{"formula": "Σ29 (423)[11-2] symmetric tilt grain boundary in bcc W", "xc": "RPBE", "remark": "not checked against measurements", "work of separation [J m-2]": 4.44}
{"formula": "β-Sn STGB with boundary plane (111) and tilt axis [1-10]", "xc": "r²SCAN", "remark": "not checked against measurements; r2SCAN puts another bulk phase lower", "work of separation [J m-2]": 0.74}
{"formula": "the Σ17 (530)[001] symmetric tilt grain boundary in fcc Al", "xc": "r²SCAN", "remark": "not checked against measurements", "work of separation [J m-2]": 1.70}
{"formula": "Σ11 (113)[1-10] symmetric tilt grain boundary in CsCl-type NiAl", "xc": "GGA-PBEsol", "remark": "not checked against measurements", "work of separation [J m-2]": 3.71}
{"formula": "the Σ5 (790)/(11 -3 0)[001] asymmetric tilt grain boundary in bcc Ta", "xc": "RPBE", "remark": "not checked against measurements", "work of separation [J m-2]": 3.30}
{"formula": "Σ7 (321)[-111] symmetric tilt grain boundary in bcc Fe", "xc": "GGA-PBEsol", "remark": "not checked against measurements; the boundary has opposed moments; the cleaved cell has opposed moments", "work of separation [J m-2]": 4.61}
{"formula": "Ir/O/Ir sandwich with fcc (111) leads and an O coverage of 27.8 atoms/nm²", "case": "layers listed bottom-up, with close-packed rows aligned and the two leads in twin orientation", "xc": "RPBE", "remark": "the same calculation in r2SCAN missed its lab check; an idealized interface", "work of separation along the weakest cleavage plane [J m-2]": 0.78}
{"formula": "the Σ41 (540)[001] symmetric tilt grain boundary in fcc Cu", "xc": "r²SCAN", "remark": "not checked against measurements; a lower structure may exist; may depend on the cell's size", "work of separation [J m-2]": 3.23}